Simulation summary

We ran DFT (r2SCAN) on a Ga atom (neighbours O at 1.84, 1.87 and 1.87 Å; nearest metal Zn at 3.16 Å; 1.81 Å from the defect) with the most spin in its sphere at an O vacancy (charge +1; the missing O was bonded to 1 In, 1 Ga and 2 Zn; nearest metals Ga at 1.8 Å, In at 2.1 Å, Zn at 2.3 Å, Zn at 2.5 Å and In at 3.6 Å) in non-crystalline InGaZnO4 formed by cooling at 270 kelvin per picosecond (remark: not checked against measurements; a learned potential made the glass; this method's Ga and In couplings were 30 to 70% too small in two measured radicals; the isotropic part lacks core polarization; this form is never the stable one in HSE06) and found that its isotropic ⁶⁹Ga hyperfine coupling is 1424 MHz, its principal ⁶⁹Ga hyperfine value (smallest in size) is 1368 MHz, its principal ⁶⁹Ga hyperfine value (middle in size) is 1373 MHz and its principal ⁶⁹Ga hyperfine value (largest in size) is 1531 MHz.
When atomic O adsorbed on α-cristobalite SiO2(101) with 4.9 Si-CH3 per nm² (coverage of 0.61 nm⁻²) is calculated with ωB97M-V//r²SCAN+rVV10 (remark: not checked against measurements; at best metastable, as a reacted form is lower in r2SCAN+rVV10), the adsorption energy (negative if bound) is -0.14 eV and the adsorption energy (against half a free O2 molecule) is 2.54 eV.
When MoSi2 in I4/mmm (C11b structure, in uniaxial strain normal to (100), lateral lattice held) is calculated with DFT (r2SCAN), the distance between the Si-Si neighbours that the load stretches most (at 0% tensile strain) is 2.628 Å, the distance between the Si-Si neighbours that the load stretches most (at 1.2% tensile strain) is 2.641 Å, the distance between the Si-Si neighbours that the load stretches most (at 3% tensile strain) is 2.660 Å, the distance between the Si-Si neighbours that the load stretches most (at 6% tensile strain) is 2.693 Å, the distance between the Si-Si neighbours that the load stretches most (at 9% tensile strain) is 2.727 Å and the distance between the Si-Si neighbours that the load stretches most (at 12% tensile strain) is 2.761 Å.
We ran hybrid DFT (HSE06) on Ru6ScP4 in P-6m2, hexagonal (DFT-r2SCAN optimised crystal structure) and found that its ballistic conductance per area (across the (0001) plane) is 0.603 ×10¹⁵ S/m², its ballistic conductance per area (across the (10-10) plane) is 0.215 ×10¹⁵ S/m², its ballistic conductance per area (across the (11-20) plane) is 0.217 ×10¹⁵ S/m² and its ballistic conductance per area (across the (10-11) plane) is 0.521 ×10¹⁵ S/m².
When polar orthorhombic (Pca21) HfO2 with Mg on 6.25% of the cation sites and Ta on 12.5% of the cation sites (mechanically free, single Hf26Ta4Mg2O64 SQS, monodomain, long axis as 1, polarization as 3, sign of P taken from the fluorite reference) is calculated with DFT (LDA) (remark: not checked against measurements), the piezoelectric constant e33 is -1.51 C/m², the piezoelectric constant e31 is -1.56 C/m², the piezoelectric constant e32 is -1.43 C/m², the piezoelectric constant e15 is -0.18 C/m² and the piezoelectric constant e24 is 0.69 C/m².
We ran rev-vdW-DF2 on HF adsorbed on Co(0001) and found that its zero-point energy change on adsorption is 0.01 eV, its net Bader charge on the adsorbate is -0.09 e, its work function change on adsorption (one adsorbate per 0.85 nm²) is 0.73 eV and its highest harmonic wavenumber of the adsorbate is 3525 cm-1.
We ran hybrid DFT (HSE06) on a Ge dopant on a Ti site in anatase TiO2 (charge +1, spin 1/2, about Cs symmetry, nucleus: O with 1 Ge at 1.97 Å and 2 Ti at 2.09 to 2.30 Å, with the most spin) and found that its net p spin on the atom (in its PAW sphere) is 0.700 electrons.
When the gas-phase ligand exchange PtF6 + Si2H6 → PtHF5 + SiH3SiH2F is calculated with PW6B95-D3(BJ)//ωB97X-D3(BJ) (remark: not checked against measurements; a species has a lower, rearranged form; strong spin-orbit coupling is left out), the reaction enthalpy at 298 K is -217.5 kJ/mol.
We ran transition-state theory on r²SCAN+rVV10 on the reaction GaCH3(g) + NH2* → NH(GaH(CH3))* (insertion in a surface bond) at a surface Al atom on H/AlN(0001), with the reaction site excluded from the H coverage (fractional H surface coverage 0.75, Al-H at a neighbouring site, slab supercell with 1.00 nm² surface area per side) (remark: not checked against measurements; a higher saddle may lie on the way; an electron probably moves on adsorption; the surface has already gained unpaired spins; the surface rearranged as it relaxed) and found that its log10 of the rate constant of crossing the barrier in s⁻¹ (from the adsorbed state, 1100 °C) is 9.3, its log10 of the rate constant of crossing the barrier in s⁻¹ (from the adsorbed state, 1350 °C) is 9.9 and its log10 of the rate constant of crossing the barrier in s⁻¹ (from the adsorbed state, 1600 °C) is 10.4.
We ran PBE0-D3(BJ)//ωB97X-D3(BJ) on electron-impact cracking of GaHF gas to GaH⁺ + F + 2e⁻ (remark: not checked against measurements) and found that its thermochemical threshold energy at 0 K is 12.36 eV.
We ran B2GP-PLYP-D3(BJ)//ωB97X-D3(BJ) on gaseous TiOBr⁻ (triplet, anion of: bromooxotitanium) (remark: the singlet is spin-contaminated, so the true gap is probably about twice this) and found that its electronic energy of the singlet relative to the triplet is 0.17 eV.
When the reaction O-H* + HfCl4 → O-HfCl3* + HCl at a full inhibitor layer of butylamine (bound by BuNH2 + OH* → C4H10N* + H2O; 4.2 per nm²), less one molecule per cell, on a-HfO2 slab with 6.7 surface OH per nm² (simulation cell cross-section 1.19 nm²) is calculated with r²SCAN+rVV10 (remark: not checked against measurements; one patch of a glass that a learned potential made), the reaction energy (from the separated reactants to the adsorbed products) is -0.99 eV.
When the aqueous equilibrium [Zn(H2O)6]²⁺ + C4H4NO2⁻ ⇌ [Zn(C4H4NO2)(H2O)5]⁺ + H2O (ligand, in any protonation state: succinimidate) is calculated with r²SCAN-D4/SMD//B3LYP-D4 with no outer waters (remark: the same calculation in ωB97M-V/SMD missed its lab check; the method's mean absolute error on like measurements is 8.8 log units), the log10 of the binding constant at 25 °C is 10.4.
We ran r²SCAN+rVV10 on a free-standing (100) film of 6 cation layers cut from monoclinic (P21/c) ZrO2 (with 1 × (O replaced by 2 F) on each face per 28 Å² cell) (remark: the same calculation in HSE06 missed its lab check; the k-mesh can miss a band edge) and found that its ionisation energy (from the bulk band edge, mean of both faces) is 8.96 eV.
We ran DFT (r2SCAN) on heavily chlorine-doped SnO2 (P42/mnm) with 1.04% oxygen-site substitution (5.7×10²⁰ cm⁻³) (neutral dopant superlattice, r2SCAN cell parameters of the undoped host, mm2 (C2v) symmetry at the dopant, SOC excluded) (remark: the same calculation in HSE06 missed its lab check; another form is close in energy, and other methods may prefer it) and found that its Fermi level above the valence band edge is 2.676 eV, its rise of the absorption edge is 1.018 eV, its optical effective mass of the electrons is 0.347 m_e and its unscreened plasma energy is 1.51 eV.
When HfCl4 adsorbed on bare Si(100), with buckled dimers (p(2×2)) (coverage 0.85 per nm², intact) is calculated with HSE06-D3//r²SCAN+rVV10 (remark: the same calculation in r2SCAN+rVV10 missed its lab check; at best metastable, as a reacted form is lower in r2SCAN+rVV10), the adsorption energy (negative if bound) is -1.78 eV.